{"formula": "methylated amorphous SiO2 (a model of SiOCH), with 2.8 Si-CH3 and 1.4 OH per nm²", "case": "reaction pyrrole → NC4H4* + H* (by N-H scission, opening one of the surface's Si-O bonds), 1.45 nm² cell, gas at 10 Pa", "xc": "transition-state theory on HSE06-D3(BJ)//r2SCAN+rVV10", "remark": "r2SCAN+rVV10 missed its lab check on sticking probabilities; one patch of a glass that a learned potential made; the slab may have a lower form; with estimated vibrations", "log k (base 10, k in s⁻¹) for the surface reaction from the adsorbed state at 250 °C": -8.0}
{"formula": "a-HfO₂ with a surface OH coverage of 6.7 per nm²", "case": "reaction O-H* + HfI4 → O-HfI3* + HI at a full inhibitor layer of (dimethylamino)trimethylsilane (bound by SiMe3(NMe2) + H* → SiC3H9* + C2H7N; 2.5 per nm²), cell footprint 1.19 nm², gas pressure set to 10 Pa", "xc": "transition-state theory on ωB97M-V//r2SCAN+rVV10", "remark": "not checked against measurements; one patch of a glass that a learned potential made; with estimated vibrations", "log k (base 10, k in s⁻¹) for the surface reaction from the adsorbed state at 250 °C": -1.0}